Computed values

CaGeN2 (I-42d), Ga substituting for Ge, 1 in 8 by PBE+D3(BJ) (remark: doubtful: it includes the strain energy of another functional's geometry) → substitution energy 1.28 eV
orthorhombic TaScB₄ (Pmmm), Nb substitutional on Sc, 1 in 4 by GGA-PBEsol → substitution energy 0.78 eV
trigonal AlGa₄InSb₆ (P3m1), Cd substitutional on Ga (site 4 of 4), 1 in 12 by PET-OMAD-S (machine-learned potential) → substitution energy 0.56 eV
trigonal ordered WS₁.₂₅Te₀.₇₅ (P3m1), Mo substitutional on W (site 4 of 4), 1 in 12 by PBE+D3(BJ) → substitution energy -0.20 eV
Hf2ZrSe6 (P-3m1), I substituting for Se (site 2 of 3), 1 in 24 by PET-OMat-S (machine-learned potential) (remark: doubtful: it includes the strain energy of another functional's geometry) → substitution energy 0.29 eV
Li (Im-3m), Y substituting for Li, 1 in 54 by DFT-LDA (remark: doubtful: it includes the strain energy of another functional's geometry) → substitution energy 0.81 eV
trigonal ordered Hg₀.₅Zn₀.₅S₀.₇₅Se₀.₂₅ (P3m1), Cd substitutional on Zn (site 1 of 4), 1 in 12 by GGA-PBE → substitution energy 0.06 eV
zinc-blende AlAs, Te substitutional on As, 1 in 16 by revPBE (remark: doubtful: it includes the strain energy of another functional's geometry) → substitution energy 1.31 eV